Li4NH [I4_1/a, no. 88], (001) surface plane, 7.4 Å film
functional: WC
ionisation energy: 2.39 eV

Bi2TeSe2 [C2/m, no. 12], sheet, 1 layer
functional: PBE+D3(BJ)
conduction-band effective mass: 0.11 m_0

ordered InP0.5Sb0.5 [R3m, no. 160], (11-20) surface plane, 8.7 Å film
functional: SevenNet-0 (machine-learned potential)
surface energy σ: 0.32 J m-2

PbBr2 [Cmce], sheet, 1 layer
functional: rev-vdW-DF2
mean nearest-neighbour (NN) spacing: 3.062 Å
separation of the outermost nuclei along the surface normal: 3.416 Å
lattice parameter along the a axis: 4.402 Å

Al2AsSb [R3m], (11-20) surface, 10.5 Å film
functional: r²SCAN
remark: doubtful: it includes the strain energy of another functional's geometry
surface energy σ: 0.67 J m-2

TiW3Cu4 [I4mm, no. 107]
functional: GGA-PBE
formation energy per atom: 0.25 eV atom⁻¹

AgSbSe2 [P4/mmm, no. 123]
functional: DFT-LDA
mean density of states in a window of roughly ±0.4 eV centred on EF: 0.387 states/eV per atom

ordered ZnS0.6Se0.4 [R3m, no. 160], (11-20) surface plane, 7.7 Å film
functional: GGA-PBEsol
ionisation energy: 6.00 eV